- Ge<sub>5</sub>Sb<sub>3</sub> [Pm-3m, cubic]: GGA-PBEsol incompressibility 71 GPa
- Bi<sub>2</sub>Hg<sub>2</sub>RbCs [P4mm, tetragonal]: MACE-MPA-0 (machine-learned potential) incompressibility 13 GPa
- Zn<sub>3</sub>Ag<sub>2</sub>Pt [P4/mmm, tetragonal]: GGA-PBEsol incompressibility 134 GPa
- TiSc<sub>4</sub>N<sub>4</sub> [I4/m, tetragonal]: MACE-MPA-0 (machine-learned potential) incompressibility 155 GPa
- In<sub>2</sub>YNaBr<sub>6</sub> [R3, rhombohedral]: SevenNet-0 (machine-learned potential) incompressibility 18 GPa
- Ta2BP [P63/mmc]: GGA-PBEsol incompressibility 236 GPa
- AgCuZnSiTeSe3 [P1]: GGA-PBEsol incompressibility 62 GPa
- MnNi<sub>4</sub>Ge<sub>3</sub> [Im-3m, cubic]: HSE (remark: not the ground state) incompressibility 164 GPa
- LaAu3B [Pm-3m]: HSE incompressibility 119 GPa
- GaAgPdBa [R3m, rhombohedral]: GGA-PBEsol incompressibility 54 GPa
- MgSc3O [Pm-3m]: HSE12 incompressibility 93 GPa
- MgV<sub>4</sub>C<sub>2</sub>Sb [P-6m2, hexagonal]: SevenNet-0 (machine-learned potential) incompressibility 95 GPa
- InKH<sub>2</sub> [Cmcm, orthorhombic]: MACE-MPA-0 (machine-learned potential) incompressibility 17 GPa
- PtPdEuCaGe<sub>6</sub> [Amm2, orthorhombic]: r²SCAN incompressibility 89 GPa
- AlIn<sub>3</sub>P<sub>2</sub>Sb<sub>2</sub> [P3m1, trigonal]: MACE-MPA-0 (machine-learned potential) incompressibility 53 GPa
- PbZnCdO<sub>4</sub> [Imma, orthorhombic]: PET-OMat-S (machine-learned potential) incompressibility 114 GPa
- IrPTe [P2<sub>1</sub>3, cubic]: SOGGA11 incompressibility 185 GPa
- Sn<sub>2</sub>ZrN<sub>4</sub> [R3m, rhombohedral]: PET-OMAD-S+D3(BJ) (machine-learned potential) incompressibility 191 GPa
- SrCa2Zn [P4mm]: PET-OMAD-S (machine-learned potential) incompressibility 21 GPa
- Sc3RuCu2 [P4/mmm]: PET-OMat-S (machine-learned potential) incompressibility 100 GPa
- BiYRb<sub>2</sub>Te<sub>4</sub> [P2/m, monoclinic]: GGA-PBEsol incompressibility 29 GPa
- B<sub>3</sub>GaN<sub>4</sub> [P3m1, trigonal]: GGA-PBEsol incompressibility 303 GPa
- Sn<sub>3</sub>Cd<sub>7</sub> [C2/m, monoclinic]: PET-OMat-S (machine-learned potential) incompressibility 43 GPa
- Mg<sub>2</sub>CaAs<sub>2</sub> [P-3m1, trigonal]: GGA-PBEsol incompressibility 53 GPa